Simulation summary

wurtzite Si$_{0.5}$Ge$_{0.5}$ ((0001) biaxial strain, ε = -0.8%) was studied in Tersoff (force field), where its E$_{strain}$ equals 1.735 meV atom⁻¹ and its half-trace of the in-plane stress tensor (compression negative) equals -1.651 GPa. Within PET-MAD-S 1.6 (machine-learned potential), ZnSe (zinc selenide) ((001) biaxial strain, ε$_∥$ = +2.4%, ε$_⊥$ = 0) is found to have an E$_{strain}$ of 10.44 meV atom⁻¹ and a half-trace of the in-plane stress tensor (compression negative) of 2.902 GPa. Within PET-OMAD-S (machine-learned potential), perovskite Ti$_3$AlC ((001) biaxial strain, ε$_∥$ = -2.25%, ε$_⊥$ = 0) is found to have an E$_{strain}$ of 17.96 meV atom⁻¹ and a half-trace of the in-plane stress tensor (compression negative) of -9.448 GPa. Within PET-OMAD-S (machine-learned potential), Sc$_2$InN$_3$ [I4/mmm] (+2.4% uniaxial deformation along [001]) is found to have an E$_{strain}$ of 4.555 meV atom⁻¹ and a uniaxial stress (+ tensile, − compressive) of 5.072 GPa. Within GGA-PBEsol, Sc$_2$AlN$_3$ [P-3m1] ((10-10) biaxial strain, ε = +3%) is found to have an E$_{strain}$ of 25.83 meV atom⁻¹ and a half-trace of the in-plane stress tensor (compression negative) of 12.91 GPa. ordered AlP$_{0.5}$As$_{0.5}$ [P-4m2] ((001) biaxial strain, ε = +2%) was studied in GFN1-xTB (tight binding), where its E$_{strain}$ equals 4.715 meV atom⁻¹ and its half-trace of the in-plane stress tensor (compression negative) equals 1.708 GPa. Within GGA-PBEsol, ZnO [F-43m] (+2% uniaxial strain along [001], other dimensions held) is found to have an E$_{strain}$ of 1.624 meV atom⁻¹ and a uniaxial stress (+ tensile, − compressive) of 3.431 GPa. Within PET-MAD-S 1.6 (machine-learned potential), ScGaAlN$_3$ [I4mm] (applied [110]–[001] shear of +1.5%) is found to have an E$_{strain}$ of 1.378 meV atom⁻¹ and a shear stress τ of 2.983 GPa. hexagonal LiO [P63/mmc] (-1.5% biaxial strain in the (11-20) plane) was studied in GGA-PBEsol, where its E$_{strain}$ equals 2.584 meV atom⁻¹ and its half-trace of the in-plane stress tensor (compression negative) equals -2.858 GPa. Within PBE+D3(BJ), CdCl2-type cadmium bromide [R-3m] (+3% uniaxial deformation along [11-20]) is found to have an E$_{strain}$ of 2.683 meV atom⁻¹ and a uniaxial stress (+ tensile, − compressive) of 1.034 GPa. Within PBEsol+U, BeZn$_2$S$_2$Se [P3m1] ((0001) biaxial strain, ε = -1.5%) is found to have an E$_{strain}$ of 4.664 meV atom⁻¹ and a half-trace of the in-plane stress tensor (compression negative) of -2.370 GPa. Within MACE-MPA-0 (machine-learned potential), Ba2N [R-3m] (-1.2% biaxial strain in the (0001) plane) is found to have an E$_{strain}$ of 2.142 meV atom⁻¹ and a half-trace of the in-plane stress tensor (compression negative) of -0.810 GPa. c-boron phosphide (+0.8% uniaxial deformation along [001]) was studied in PET-MAD-S 1.6+D3(BJ) (machine-learned potential), where its E$_{strain}$ equals 0.725 meV atom⁻¹ and its uniaxial stress (+ tensile, − compressive) equals 2.466 GPa. Within optB88-vdW, PtS [P42/mmc] (+0.5% uniaxial strain along [001]) is found to have an E$_{strain}$ of 0.265 meV atom⁻¹ and a uniaxial stress (+ tensile, − compressive) of 0.889 GPa. NaCl-type barium telluride (-0.75% uniaxial deformation along [001]) was studied in r²SCAN, where its E$_{strain}$ equals 0.693 meV atom⁻¹ and its uniaxial stress (+ tensile, − compressive) equals -0.562 GPa. Within PET-OMat-S (machine-learned potential), LaZn [Pm-3m] (-0.5% biaxial strain in the (110) plane) is found to have an E$_{strain}$ of 0.336 meV atom⁻¹ and a half-trace of the in-plane stress tensor (compression negative) of -0.427 GPa.